compound  case  method  remark  result
bare TiN(100)  MoO2Cl2 adsorbed on a full inhibitor layer of benzaldehyde (bound by benzaldehyde → benzaldehyde*; 2.2 per nm²), less one molecule per cell,, 1.78 nm² cell, gas at 10 Pa  transition-state theory on rev-vdW-DF2//r2SCAN+rVV10  not checked against measurements; with estimated vibrations  lg θ_eq for molecular adsorption at 400 °C, with no reactions considered 0.0
a-HfO2 (6.7 OH/nm²)  Hf(NO3)4 adsorbed on a full inhibitor layer of bis(dimethylamino)dimethylsilane (bound by SiMe2(NMe2)2 + H* → SiC4H12N* + C2H7N; 1.7 per nm²), A = 1.19 nm², P = 10 Pa  transition-state theory on HSE06-D3(BJ)//r2SCAN+rVV10  not checked against measurements; one patch of a glass that a learned potential made; with estimated vibrations  lg θ_eq for molecular adsorption at 250 °C, with no reactions considered -8.4